Simulation summary

Ba2TeI2 (P-3m1) by r2SCAN+rVV10 -> number of 5p electrons per barium atom in filled states 6.0, centre of gravity of the occupied Ba 5p states with respect to the top of the valence band -12.37 eV, number of 5s electrons per tellurium atom in filled states 1.9, centre of gravity of the occupied Te 5s states with respect to the top of the valence band -8.92 eV, number of 5p electrons per tellurium atom in filled states 5.4, centre of gravity of the occupied Te 5p states with respect to the top of the valence band -0.54 eV
Am5Ru2O12 (C2/m) by r2SCAN -> number of 2p electrons per oxygen atom in filled states 4.7, band center ε_2p − EF of occupied O states -4.24 eV
Ba2LuUO6 (I4/m) by r2SCAN+U shifted to the HSE06 gap -> refractive index extrapolated to infinite wavelength 2.00, electronic contribution to the dielectric constant 4.02, 589 nm refractive index 2.04, zero-frequency electronic birefringence Δn(0) 0.020, refractive-index anisotropy at 589 nm 0.021, Abbe coefficient 37
BaPtAl (P4/nmm) by r2SCAN+rVV10 -> bulk modulus K 22 GPa
ScZrRuCu (F-43m) by r2SCAN -> unscreened Drude plasma energy 4.57 eV, lowest bulk plasmon energy 13.91 eV, −Re(ε)/Im(ε) at a wavelength of 633 nm 0.06, solar absorptance of an opaque sample 44 %, luminous transmittance of a 10 nm thick film 29 %, avg. Im ε_inter for λ from 800 to 2500 nm 32
TiZnAl (P-6m2) by r2SCAN -> ρ × λ (worst axis) 41.9 ×10⁻¹⁶ Ω m²
BaSrMnCu2As2O2 (I4mm) by r2SCAN -> unscreened plasma frequency 2.62 eV, root-mean-square Fermi velocity 4.03 ×10⁵ m/s, ρ0λ product 30.8 ×10⁻¹⁶ Ω m², minimum unscreened plasma frequency 1.11 eV, largest principal plasma frequency 3.11 eV, ρλ along the most favorable axis 22.4 ×10⁻¹⁶ Ω m²
Ti2MnCo (Fm-3m) by r2SCAN -> logarithmic volume derivative of the magnetic moment 4.79, K 185 GPa
CaTiS3 (P1) by r2SCAN -> formation energy relative to the convex hull 109 meV per atom, cohesive energy 4.90 eV atom⁻¹, theoretical density 2.60 g/cm³
TbWC2 (Pnma) by r2SCAN -> ρ × λ (worst axis) 33.0 ×10⁻¹⁶ Ω m²
MoPd3 (Pmmn) by r2SCAN -> average Bader volume per Mo atom 13.5 Å^3, average Bader volume per Pd atom 15.3 Å^3
Mn3S4 (P-1) by r2SCAN -> stiffness coefficient c44 37.2 GPa, stiffness coefficient c55 26.2 GPa, stiffness coefficient c66 35.9 GPa, stiffness coefficient c14 -4.6 GPa, stiffness coefficient c15 10.7 GPa, stiffness coefficient c16 -13.8 GPa
CsWCl6 (C2/c) by r2SCAN+U+rVV10 -> Vzz(Cs) -2.51 ×10²¹ V/m², asymmetry parameter of the electric field gradient at Cs 0.31, Cs quadrupolar coupling magnitude 0.208 MHz, maximum cesium nuclear quadrupole resonance (NQR) frequency 0.044 MHz, Vzz(W) 28.8 ×10²¹ V/m², asymmetry parameter of the electric field gradient at W 0.58
Nb7B4C4 (Immm) by r2SCAN -> abs. cross section per particle volume (small sphere in water, 400–700 nm) 10 μm²/μm³, abs. cross section per particle volume (small sphere in water, 700–1350 nm) 4.4 μm²/μm³
ordered AgI0.5Cl0.5 (I-42d) by r2SCAN+rVV10 shifted to the HSE06 gap -> real part of the refractive index at 589 nm with the electric field perpendicular to c 2.13, refractive index nc at 589 nm 2.16
CuGe (P63/mmc) by r2SCAN -> Ge quadrupolar coupling magnitude 21.1 MHz, maximum germanium nuclear quadrupole resonance (NQR) frequency 3.51 MHz